{"formula": "Pt(acac)2 precursor on hydroxylated α-Al₂O₃(0001) (bridging OH density 15.3 per nm²)", "case": "molecular adsorbate, areal density 0.73 nm⁻²", "xc": "ωB97M-V//r²SCAN+rVV10", "remark": "not checked against measurements", "adsorption energy (negative if bound) [eV]": -1.72}
{"formula": "reaction MoO2F2(g) + 2 NH3(g) → Mo(s) + N2(g) + 2 H2O(g) + 2 HF(g)", "xc": "ωB97M-V with measured sublimation enthalpies", "remark": "this method missed its lab check", "ΔrH(298 K) [eV]": -0.01}